Simulation summary

compound	space group	case	functional	remark	result
Pb₃Sr	No. 221	-	PBE+D3(BJ)	doubtful	density of states within about 0.2 eV of the Fermi level 0.409 states/eV per atom; mean Fermi velocity 4.895 10⁵ m/s
SnMgSeTe	No. 160	-	WC	-	formation energy -0.72 eV/atom
ordered Cd₀.₅Hg₀.₅Se	No. 31	-	Stillinger-Weber (force field)	-	lowest optical phonon at the zone centre (negative if imaginary) 53.07 cm⁻¹
BiSb₃Te₆	-	2D slab	PBEsol	-	mean distance to the nearest neighbour 3.010 Å; height between the outermost atoms 7.408 Å; lattice constant a 4.264 Å; lattice constant b 7.394 Å; mean distance from the Te site to its first shell of neighbours 3.080 Å
Mg₂Cd₃Se₄Te	No. 8	-	PET-OMat-S (machine-learned potential)	-	bulk modulus 42 GPa
Ru₂TaTi	No. 123	-1% uniaxial strain along [001]	PBE	-	lowest optical phonon at the zone centre (negative if imaginary) 127.3 cm⁻¹
Ni₁₀PrGe₂	No. 129	-	PBE	-	formation energy -0.28 eV/atom
Ba3HfZr2O9	P4/mmm	-	r2SCAN	-	density 6.871 g/cm³; mean distance to the nearest neighbour 2.268 Å; lattice constant a 4.196 Å; lattice constant c 12.59 Å; mean distance from the Zr site to its 6 nearest neighbours 2.100 Å
WZrN₂	No. 156	-	r2SCAN	-	formation energy -0.84 eV/atom
ordered W₀.₇₅Mo₀.₂₅S₂	No. 44	-4.5% uniaxial strain along [100], other dimensions held	GFN1-xTB (tight binding)	-	energy relative to the unstrained cell 23.64 meV/atom; uniaxial stress, positive in tension -10.53 GPa
Pt₄LaGd	No. 216	-	r2SCAN	doubtful	density of states within about 0.2 eV of the Fermi level 0.322 states/eV per atom; spin polarisation near the Fermi level -4.79 %
Hf2NbTi3C6	C2/m	-2.4% biaxial strain in the (001) plane	PBEsol	-	density of states within about 0.4 eV of the Fermi level 0.212 states/eV per atom
AuMnP	No. 189	-	rev-vdW-DF2	doubtful: it includes the strain energy of another functional's geometry	formation energy 0.18 eV/atom
AlInO₃	No. 167	-	AM05	doubtful: it includes the strain energy of another functional's geometry	formation energy -2.25 eV/atom
CrWP₂I₂	No. 187	-	PBE	doubtful: it includes the strain energy of another functional's geometry	formation energy 0.42 eV/atom
Al₂Ga₃InAs₆	No. 156	-	r2SCAN	doubtful: it includes the strain energy of another functional's geometry	formation energy -0.49 eV/atom
SnCuSrO₄	No. 107	on the lattice of CaCuSnO4	PBEsol	-	mean distance to the nearest neighbour 2.044 Å; mean distance from the Sr site to its 4 nearest neighbours 2.380 Å
Bi₄Sb	No. 139	-	PBEsol	-	density of states within about 0.2 eV of the Fermi level 0.653 states/eV per atom
SnSi7C8	R3m	-	PBE	-	lattice constant a 3.156 Å; lattice constant c 62.22 Å; density 3.818 g/cm³; mean distance to the nearest neighbour 1.903 Å; shortest distance from Si to its first shell of neighbours 1.854 Å; longest distance from Si to its first shell of neighbours 1.927 Å
Ag₃Au	No. 194	-	r2SCAN	doubtful: it includes the strain energy of another functional's geometry	formation energy -0.04 eV/atom
GaSbSeTe2	-	sheet	PBE	-	mean distance to the nearest neighbour 2.846 Å; height between the outermost atoms 7.000 Å; lattice constant a 4.059 Å; mean distance from the Ga site to its 3 nearest neighbours 2.610 Å
ordered Ga₀.₅Al₀.₅Sb	No. 160	-1% biaxial strain in the (0001) plane	GLLB-SC	-	theoretical band gap 1.03 eV
AgCsF₃	No. 140	+0.8% biaxial strain in the (001) plane	r2SCAN	-	density of states within about 0.2 eV of the Fermi level 0.223 states/eV per atom; energy relative to the unstrained cell 0.057 meV/atom; mean in-plane stress, positive in tension 0.402 GPa
zincblende aluminium phosphide	-	-	GFN1-xTB (tight binding)	-	volume 21.5 Å³/atom